Simulation summary

DFT-r2SCAN run on La₂ScAl₂ (P4/mbm) finished: G = 27.4 GPa, E-modulus = 69.6 GPa, Poisson's ratio ν = 0.27, volumetric mass density = 4.36 g/cm³, hydrostatic bulk modulus = 50.1 GPa, elastic anisotropy index Aᵁ = 0.65
DFT-HSE06 run on Rb₃ScSb₂ (Ibam) finished: calculated bandgap = 1.43 eV
DFT-r2SCAN run on CaAu₇In₂Si₂ (C2/m) finished: hyperbolic bandwidth = 0.00 eV, average interband ε₂ between 800 and 2500 nm = 38
DFT-r2SCAN run on Ti₂PdAu₆ (C2/m) finished: titanium 3d occupation number per atom = 2.8, titanium 3d band centre (filled states only, Fermi level at zero) = -2.16 eV, palladium 4d occupation number per atom = 9.4, palladium 4d band centre (filled states only, Fermi level at zero) = -3.19 eV, gold 5d occupation number per atom = 9.7, gold 5d band centre (filled states only, Fermi level at zero) = -4.92 eV
DFT-r2SCAN run on Y4ZrSi3 (P-31m) finished: yttrium 4d occupation number per atom = 2.1, yttrium 4d band centre (filled states only, Fermi level at zero) = -1.76 eV, zirconium 4d occupation number per atom = 3.0, zirconium 4d band centre (filled states only, Fermi level at zero) = -1.78 eV, silicon 3p occupation number per atom = 3.2, silicon 3p band centre (filled states only, Fermi level at zero) = -2.23 eV
DFT-r2SCAN run on MnCo₂Al₄ (R3̄m) finished: volume-normalised absorption cross-section of a small spherical particle in water over 400–700 nm = 17 μm²/μm³, volume-normalised absorption cross-section of a small spherical particle in water over 700–1350 nm = 6.4 μm²/μm³
DFT-r2SCAN run on Ti4Fe3Co2 (P-3m1) finished: distance between the nearest iron and cobalt atoms = 2.51 Å, distance between the nearest titanium and cobalt atoms = 2.55 Å, distance between the nearest titanium and iron atoms = 2.56 Å
DFT-r2SCAN run on Gd₂CI (P6₃/mmc) finished: EFG Vzz (Gd) = 11.2 ×10²¹ V/m², Gd quadrupolar asymmetry parameter ηQ = 0.00, modulus of the gadolinium nuclear quadrupole coupling e²Qq/h = 343 MHz, highest Gd NQR frequency = 171 MHz, EFG Vzz (C) = 0.49 ×10²¹ V/m², C quadrupolar asymmetry parameter ηQ = 0.00